Simulation summary

Q: What does LAK on r2SCAN geometries give for an O atom (bonded to 1 In and 2 Ga; 3.47 Å from the defect) at an O vacancy holding two H (charge 0; as two H on metals; the missing O was bonded to 1 In and 2 Ga; nearest metals Ga at 1.8 Å, In at 2.2 Å, Ga at 2.4 Å, Ga at 3.4 Å and Ga at 3.8 Å) in a-In–Ga–Zn–O with cation ratio In:Ga:Zn = 2:3:1 (remark: such values missed their lab check; a learned potential made the glass)?
A: The quadrupole coupling C_Q of ¹⁷O is 4.67 MHz.

Task: estimate the DFT (r2SCAN) result for a free-standing 1.71 nm diameter [100] nanowire of NbP in I41md (48 atoms per repeat, as Nb24P24) (remark: this method missed its lab check on elements' work functions; magnetic here, unlike the bulk, perhaps spuriously).
Answer: work function 4.19 eV

Task: estimate the TASK result for O-site N near the a-HfO₂/a-SiO₂ interface (1.3 Å into the amorphous HfO2 from interface 1, at a site bonded to 3 Hf) (remark: one site in one model; a metastable level in HSE06; a nearby site is lower; a lower state of another sort isn't counted; includes a wider rearrangement of the stack; not converged with the cell's size; an unsure charge correction; the same calculation in HSE06 missed its lab check).
Answer: transition level above valence band of amorphous HfO2 (+5/+4) 1.51 eV and transition level above valence band of amorphous HfO2 (+4/+3) 0.60 eV

Task: estimate the DFT (PBEsol) result for an individual aluminum atom adsorbed on the (111) surface of rhodium under an equibiaxial compressive strain of 3%.
Answer: distance to the nearest Rh atom (at the easiest hop's saddle) 2.36 Å, height above the clean surface's outermost atom (at the easiest hop's saddle) 1.94 Å, Bader charge (at the easiest hop's saddle) 1.13 e and magnitude of its Hirshfeld spin moment (at the easiest hop's saddle) 0.00 μB

Task: estimate the DFT (r2SCAN) result for Ni interstitial in a-SrTiO₃ (charge +3, mean over cells' lowest sites) (remark: this method missed its lab check; a learned potential made the glass).
Answer: distance from Ni to its nearest atom 1.81 Å

Q: What does PBEsol on HSE06 geometries give for Ir on Al's site in alpha-Al2O3 in R-3c (charge +1, spin 1/2, about C3 symmetry, nucleus: Al with 6 O at 1.83 to 2.01 Å, 2.85 Å from the atom with the most spin, mean of 3 alike)?
A: The quadrupole coupling eQVzz/h of ²⁷Al is -2.57 MHz and the net spin on the atom (in its Voronoi cell) is 0.002 electrons.

Q: What does transition-state theory with Eckart tunneling on r2SCAN-D4//ωB97X-D3(BJ) give for gas-phase VOCl₃ + CH₃CH(CH₃)OH ⟶ VO(CH₃CH(CH₃)O)Cl₂ + HCl (remark: the same calculation in ωB97M-V missed its lab check on rates)?
A: The log10 of the rate constant in cm³ molecule⁻¹ s⁻¹ (100 °C, high-pressure limit) is -17.4, the log10 of the rate constant in cm³ molecule⁻¹ s⁻¹ (200 °C, high-pressure limit) is -17.0, the log10 of the rate constant in cm³ molecule⁻¹ s⁻¹ (300 °C, high-pressure limit) is -16.7 and the log10 of the rate constant in cm³ molecule⁻¹ s⁻¹ (400 °C, high-pressure limit) is -16.4.

Task: estimate the DFT (r2SCAN) result for an O atom (bonded to 4 In; 3.89 Å from the defect) at interstitial H (charge -1; as H on metal; nearest metals In at 1.8 Å, In at 1.9 Å, In at 2.7 Å, In at 3.0 Å and Zn at 3.2 Å) in a-In–Ga–Zn–O with cation ratio In:Ga:Zn = 3:2:1 (remark: such values missed their lab check; a learned potential made the glass; usually not the lowest form at this charge).
Answer: quadrupole coupling C_Q of ¹⁷O 2.09 MHz and field-gradient asymmetry η 0.22

Q: What does optB86b-vdW give for a 5-layer stack of H-MoTe2 in AbA CaC AbA BcB CaC stacking (sites lettered from the bottom, anions in capitals) (remark: not checked against measurements)?
A: The lattice constant (fixed at the lone layer's) is 3.518 Å, the electrostatic potential step (vacuum above minus below) is -114.7 mV and the out-of-plane 2D polarization (positive upward) is -1.016 pC/m.

Task: estimate the r2SCAN+rVV10 result for a Cl atom (bonded to Mo, and to Si of the surface) of intact adsorbed MoO2Cl2 on Si(100)-p(2×2) (clean, buckled dimers) (coverage 0.85 per nm²) (remark: at best metastable, as a reacted form is lower).
Answer: bond length Cl-Mo 2.54 Å, bond length Cl-Si (to the surface) 2.27 Å and height above the adsorbate-free surface's top heavy atom 1.4 Å

Q: What does LAK on r2SCAN geometries give for a Zn atom (bonded to 2 O and 1 H; to 3 O without the defect; 1.71 Å from the defect) at an O vacancy holding one H (charge +1; as H on metal; the missing O was bonded to 2 Ga and 1 Zn; nearest metals Ga at 1.8 Å, Zn at 2.0 Å, Ga at 2.8 Å, Ga at 3.5 Å and Ga at 3.6 Å) in amorphous gallium zinc oxide with an atomic Ga:Zn ratio of 1:1 (remark: such values missed their lab check; a learned potential made the glass)?
A: The quadrupole coupling C_Q of ⁶⁷Zn is 44.0 MHz.

Task: estimate the LAK on r2SCAN geometries result for an O atom (bonded to 1 In and 4 Zn; 1.98 Å from the defect) at interstitial H (charge +1; as a hydroxyl; nearest metals Zn at 2.4 Å, Zn at 2.5 Å, Zn at 2.5 Å, In at 2.6 Å and Zn at 2.6 Å) in amorphous indium zinc oxide with an atomic In:Zn ratio of 1:2 (remark: such values missed their lab check; a learned potential made the glass; the sign means little, as η is near 1).
Answer: quadrupole coupling C_Q of ¹⁷O -1.25 MHz

Task: estimate the RPBE//r2SCAN+rVV10 result for the removal of one surface atom as NbH(g) on initially bare NbN(100), after adsorbing 10.3 H per nm² (0.78 nm² cell) (remark: not checked against measurements; a rebuilt layer, which a real surface needn't reach; an upper bound).
Answer: removal energy (at the easiest site found, with any ligands taken from the surface) 6.93 eV

Task: estimate the DD-r2SCAN result for a S_As-V_In pair in CuAu-I ordered InGaAs₂ in P-4m2 (an ordered alloy, in its lowest form at each charge) (remark: the spin is unsure; not checked against measurements).
Answer: transition level above valence band (0/-1) 0.15 eV, pressure coefficient of the transition level's height above the valence band (0/-1) -34 meV/GPa and pressure coefficient of the transition level's depth below the conduction band (0/-1) 133 meV/GPa

Task: estimate the rev-vdW-DF2//r2SCAN+rVV10 result for the ligand transfer F* + SiCl(CH3)3 → Cl* + SiF(CH3)3, which hands Cl to a top Al atom (originally bonded to 6 F) on six-coordinate site of α-AlF₃(01-12) (1.92 nm² cell) (remark: r2SCAN+rVV10 missed its lab check on barriers; a higher saddle may lie on the way; a lower path may exist; the barrier may be largely the molecule's release from another site).
Answer: activation barrier (from the adsorbed state) 1.86 eV, transition-state energy (relative to the separated reactants) 0.89 eV and reverse barrier (from the adsorbed products) 1.41 eV

Q: What does DD-PBE0 on HSE06 geometries give for the point defect P_Ga in gallium monophosphide (charge +1, spin 1/2, about C3v symmetry, nucleus: Ga with 4 P at 2.36 to 2.37 Å, 9.86 Å from the atom with the most spin, mean of 3 alike)?
A: The net spin on the atom (in its Voronoi cell) is 0.004 electrons.

Q: What does optB86b-vdW on r2SCAN geometries give for Au solute in orthorhombic rhodium monosilicide in Pnma (rich limits set by the pure elements or spontaneous vacancies, ignoring other compounds) (remark: the same calculation in r2SCAN missed its lab check; this route is in doubt)?
A: The equilibrium activation energy of diffusion by Rh vacancies, from its most stable site (Rh-rich) is 5.40 eV and the equilibrium activation energy of diffusion by Rh vacancies, from its most stable site (Si-rich) is 3.79 eV.

Q: What does transition-state theory on RPBE give for a single adatom of W on Al(111) with one quarter of its top-layer sites taken by Mn (remark: not checked against measurements; the search for paths was incomplete; a lower site may have been missed; the adatom is metastable, as it's lower once it enters or rearranges the surface; the adatom is partly embedded, or the surface buckles under it; the added element's arrangement is assumed; the prefactor is assumed, and may be tenfold off)?
A: The rate per path of exchange with a surface atom (25 °C) is 4.2e+07 s⁻¹, the rate per path of exchange with a surface atom (100 °C) is 5.7e+08 s⁻¹, the rate per path of exchange with a surface atom (250 °C) is 1.2e+10 s⁻¹ and the rate per path of exchange with a surface atom (400 °C) is 7.2e+10 s⁻¹.

Q: What does r2SCAN on HSE06 geometries give for an O_P-S_P pair in indium monophosphide (charge +1, spin 1/2, about Cs symmetry, nucleus: O with 4 In at 2.30 to 2.31 Å, part of the defect, 2.31 Å from the atom with the most spin) (remark: this charge is never the stable one)?
A: The quadrupole coupling eQVzz/h of ¹⁷O is -0.20 MHz and the net spin on the atom (in its Voronoi cell) is 0.097 electrons.

Task: estimate the HISS result for a Si dangling bond (backed by three Si) near the interface of HfO2 on Si(001) (0.6 Å into the Si from interface 1, the upper (001) face of Si against HfO2, total charge 0, reaction: Si-H → bare Si + H on a nearby anion) (remark: one path at one site in one model; the same calculation in HSE06 missed its lab check).
Answer: forward barrier 1.13 eV, reverse barrier 0.09 eV and reaction energy (final less initial state) 1.04 eV

Q: What does DFT (r2SCAN) give for the H-N interstitial pair in cubic iridium in Fm-3m (108-site supercell, 4.12 Å apart, sharing no host neighbours, H beside 6 Ir, N beside 4 Ir)?
A: The change in the relaxation volume on pairing is 0.0 Å³, the largest displacement of a host atom is 0.24 Å, the Bader charge of H is 0.00 e, the shortest H-Ir distance is 1.89 Å, the Bader charge of N is -0.85 e and the shortest N-Ir distance is 1.91 Å.

Task: estimate the BEEF-vdW on rev-vdW-DF2 geometries result for an ordered monolayer of the alcohol C12H26O (R-OH → RO* + H*, R = dodecyl, H* on a surface anion) on bare MgO(100) surface (remark: this kind of calculation missed its lab check; at one density or more, protons moved, so the layer isn't quite the equation's product).
Answer: packing density with the lowest energy per molecule (out of 3.25, 3.79 and 4.55) 4.55 molecules/nm²

Task: estimate the rev-vdW-DF2 result for the S in-diffusion saddle point for the Si termination of PtSi(011) (axes b < a < c, 1.3 S atoms/nm², between its most stable site up to 2.37 Å deep and that 2.37 to 4.73 Å deep) (remark: the saddle leads to a state with a displaced host atom).
Answer: height of S above the clean surface's top atoms -2.51 Å, distance from S to the nearest Si 2.16 Å, distance from S to the nearest Pt 2.33 Å and Bader charge of S -0.68 e

Task: estimate the HSE06-D3(BJ)//r2SCAN+rVV10 result for the etch step Br2(g) → 2 Br (each on 1 Ga) (Br2 breaking its Br-Br bond) on bare (110) surface of GaSb (1.58 nm² cell) (remark: not checked against measurements; its electronic state is in doubt).
Answer: reaction energy (from the separated reactants to the product) -2.82 eV

Q: What does harmonic transition-state theory on optB88-vdW//rev-vdW-DF2 give for H abstraction from HCOOH* forming HCOO* and H* on Mo(321) functionalized with 1.8 acac per nm² (1.67 nm² cell, acac: acetylacetonate) (remark: the same calculation in rev-vdW-DF2 missed its lab check on clean surfaces' barriers; the layer has a lower arrangement that the search missed; any barrier to entering the layer is left out)?
A: The log10 of the reaction probability per collision from the gas (300 °C, if the layer doesn't block it) is 0.0.

Q: What does optB86b-vdW on r2SCAN geometries give for Sn solute in hexagonal vanadium(III) nitride in P-6m2 (rich limits set by the pure elements or spontaneous vacancies, ignoring other compounds) (remark: the same calculation in r2SCAN missed its lab check; this route is in doubt)?
A: The equilibrium activation energy of diffusion by V vacancies, from its most stable site (V-rich) is 6.76 eV, the equilibrium activation energy of diffusion by N vacancies, from its most stable site (V-rich) is 7.03 eV, the equilibrium activation energy of diffusion by V vacancies, from its most stable site (N-rich) is 4.02 eV and the equilibrium activation energy of diffusion by N vacancies, from its most stable site (N-rich) is 15.23 eV.

Task: estimate the r2SCAN+rVV10 result for cation-codoped polar orthorhombic HfO₂ containing Ca (3.12% of cation sites) and Mo (3.12% of cation sites) (stress-free, one quasi-random Hf30CaMoO64 cell, uniform polarization reversal with the polar and spacer layers swapping roles) (remark: not checked against measurements).
Answer: energy of the reversed state relative to the start, with the dopants left in place 0.7 meV per formula unit and spontaneous polarization (half the charge switched along c) 53.5 μC/cm²

Q: What does harmonic transition-state theory on rev-vdW-DF2 give for SiBr₃I(ads) → SiBr₂I(ads) + Br(ads) on Si-terminated Mo₅Si₃(110) (remark: this method missed its lab check on barriers; DFT didn't follow the whole path)?
A: The log10 of the forward rate constant in s⁻¹ (200 °C) is 11.5, the log10 of the forward rate constant in s⁻¹ (300 °C) is 11.7, the log10 of the forward rate constant in s⁻¹ (400 °C) is 11.8, the log10 of the backward rate constant in s⁻¹ (300 °C, per site at unit coverages) is -4.7 and the log10 of the reaction probability per collision from the gas (300 °C) is 0.0.

Task: estimate the DFT (r2SCAN) result for a Sc_Zr-Ta_Zr pair in baddeleyite (zirconium(IV) oxide) (in its lowest form at each charge) (remark: the supercell may bias an open shell's anisotropy; not checked against measurements).
Answer: lowest principal value of the elastic dipole (positive if it expands the crystal) (charge -1, Fermi level at the valence band top) -7.3 eV, middle principal value of the elastic dipole (positive if it expands the crystal) (charge -1, Fermi level at the valence band top) -5.0 eV and highest principal value of the elastic dipole (positive if it expands the crystal) (charge -1, Fermi level at the valence band top) 0.0 eV

Q: What does DFT-LDA give for silicon-doped wurtzite Al₀.₇₅Sc₀.₂₅N (6.25% of the cation sites) with 2.08% compensating cation vacancies ((0001) film at +3% biaxial strain, one quasi-random Al32Sc12Si3N48 cell, uniform polarization reversal through the layered hexagonal structure) (remark: not checked against measurements)?
A: The switching barrier is 79.4 meV per formula unit, the energy of the reversed state relative to the start, with the dopants left in place is 1.2 meV per formula unit and the spontaneous polarization (half the charge switched along c) is 94.3 μC/cm².

Task: estimate the RPBE result for orthorhombic nickel trialuminide in Pnma (cementite-type structure, axes c < a < b, in shear on (010) along [100], other stresses relaxed) (remark: the same calculation in r2SCAN missed its lab check).
Answer: ideal shear strength (first peak of the true stress) 9.23 GPa

Task: estimate the r2SCAN+rVV10 result for a Cl atom (bonded to Al) of intact adsorbed AlCl3 on hydroxylated wurtzite ZnO(0001), with 5.6 bridging OH per nm² (coverage 0.92 per nm²) (remark: the slab has an unscreened polarization field; partly dissociated, with a bond stretched by over 18%; at best metastable, as a reacted form is lower; a bond of the surface opens).
Answer: bond length Cl-Al 2.12 Å and height above the adsorbate-free surface's top heavy atom 3.6 Å